First-principles data

AgPtTe₄ (P2/m, #10) by r²SCAN+rVV10 -> electrons per atom (filled shells, Te 5p) 4.2, band centre from the Fermi level (filled shells, Te 5p) -3.46 eV
Mg5Pd2In5 (C2/m) by r2SCAN meta-GGA -> electrons per atom (filled shells, Pd 4d) 9.5, band centre from the Fermi level (filled shells, Pd 4d) -3.51 eV, electrons per atom (filled shells, In 5s) 1.4, band centre from the Fermi level (filled shells, In 5s) -5.63 eV, electrons per atom (filled shells, In 5p) 2.7, band centre from the Fermi level (filled shells, In 5p) -2.88 eV
CeGePd₂Si (I4mm, #107) by r2SCAN meta-GGA -> electrons per atom (filled shells, Ge 4s) 1.3, band centre from the Fermi level (filled shells, Ge 4s) -9.06 eV, electrons per atom (filled shells, Ge 4p) 2.9, band centre from the Fermi level (filled shells, Ge 4p) -3.13 eV, electrons per atom (filled shells, Si 3p) 2.8, band centre from the Fermi level (filled shells, Si 3p) -3.38 eV
Al₅Ba₂In₃ (P4̄m2, #115) by r2SCAN meta-GGA -> electrons per atom (filled shells, Ba 5p) 5.9, band centre from the Fermi level (filled shells, Ba 5p) -13.96 eV, electrons per atom (filled shells, In 5s) 1.1, band centre from the Fermi level (filled shells, In 5s) -6.08 eV, electrons per atom (filled shells, In 5p) 2.4, band centre from the Fermi level (filled shells, In 5p) -3.00 eV